Simulation summary

AM05 predicts that Sr2Pd2SbAs in C2/m, no. 12 (remark: doubtful: it includes the strain energy of another functional's geometry) has an energy of mixing from SrPdSb and SrPdAs in the P63/mmc structure of 5.869 meV/atom.